With r²SCAN, we obtain for an O atom (bonded to 1 In and 3 Ga; 3.16 Å from the defect) at an O vacancy (charge 0; the missing O was bonded to 2 In, 1 Ga and 1 Zn; nearest metals In at 1.8 Å, Zn at 1.9 Å, Ga at 2.2 Å, In at 2.7 Å and Zn at 3.2 Å) in amorphous InGaZnO4 (remark: such values missed their lab check; a learned potential made the glass) a quadrupole coupling C_Q of ¹⁷O of -2.88 MHz and a field-gradient asymmetry η of 0.82.